DFT results

HSE06 on r²SCAN geometries run on SiC (space group P63mc, #186), C-site Si at the C-core 90° partial (Shockley type, basal plane), 4H polytype, Burgers vector 1/3⟨1-100⟩, line along ⟨11-20⟩, glide plane (0001), core structure: glide set, with the double-period reconstruction, one defect per 12.3 Å of line (remark: the same calculation in r2SCAN missed its lab check in Si) finished: E_b to the dislocation (E_b > 0 attractive), E_F − E_VBM = 0.49 eV = 3.55 eV, E_b to the dislocation (E_b > 0 attractive), E_F − E_VBM = 2.91 eV = 3.05 eV
r²SCAN+rVV10 run on Y,F-codoped t-Hf0.5Zr0.5O2 (P42/nmc) with 3.12% Y on the cation sublattice and 1.56% F on the anion sublattice, fully relaxed Zr16Hf15YO63F supercell, one special quasi-random structure (remark: not checked against measurements) finished: ε_∞ (mean) = 4.88
HISS run on interstitial hydrogen in amorphous indium silicon oxide (In:Si = 14:1), simulation cell of 152 atoms, sample ID 4, Fermi level at the conduction band bottom, energies vs. ½H2 (remark: a learned potential made the glass; not checked against measurements; includes a lasting rearrangement of the glass) finished: lowest formation energy over all sites for a hydroxyl next to two trapped electrons at charge -1 = 0.25 eV
HSE06 ΔSCF on r²SCAN+rVV10 geometries run on amorphous HfO2 with 6.7 F atoms/nm², W atom (bonded to 6 F, and to O of the surface) of intact adsorbed WF6, at a coverage of 0.84/nm² (remark: not checked against measurements; one small patch, and a learned potential made the glass; the surface is metastable, as it has a lower form; a bond of the surface opens; less sure, as electrons probably drifted into a level that the hole pulls down; less sure for a transition metal in a compound) finished: tungsten 4f7/2 core-electron binding energy shift (ΔCEBE) from W bonded to 6 F in gaseous WF6 = -3.09 eV
ωB97M-V with measured sublimation enthalpies and rev-vdW-DF2's formation energy of the solid run on reaction Ru(EtCp)2(g) + AlH3(N(CH3)3)(g) → RuAl(s) + 3/2 CH3CCH(g) + 23/4 C2H4(g) + HCN(g) (remark: this method missed its lab check) finished: enthalpy change of the reaction at 298 K = 5.43 eV
r2SCAN run on iron interstitial in hydrogenated silicon nitride glass (SiN:H), 20 at.% hydrogen, charge q = +3, E_F − E_VBM = E_g/2, mean of the per-cell minimum-energy sites (remark: not checked against measurements; the glass is a bond-switching model; the guest binds to a flaw of the glass in some cells) finished: dissolution energy relative to bulk Fe = 5.78 eV, E_sol (ref. free Fe atom) = 1.15 eV
HSE06 run on C (space group Fd-3m, #227), substitutional tin atom adjacent to a substitutional oxygen atom, charge +1, spin 1/2, about Cs symmetry, nucleus: C with 4 C at 1.53 to 1.55 Å, 2.32 Å from the atom with the most spin, mean of 2 alike finished: carbon-13 contact hyperfine coupling = 39.4 MHz, b(¹³C) (where A∥ = a + 2b) = 5.47 MHz, net spin within the atom's Voronoi cell = 0.043 electrons, integrated s spin density inside the atomic PAW sphere = 0.006 electrons, p-projected spin magnetization within the atom's PAW sphere = 0.026 electrons
LDA run on a (101) superlattice of rutile TiO2 and HfO2, 3 and 1 cation planes in turn, stress-free, space group P21/c, the ideal rutile cell's axes (remark: not checked against measurements; the rutile cell can't hold a distortion that may lower it) finished: lattice constant a = 4.602 Å, unit-cell edge length b = 4.623 Å, lattice parameter c = 2.991 Å, formula unit volume V_fu = 31.82 Å³, largest departure of a unit-cell angle from 90° = 0.1 °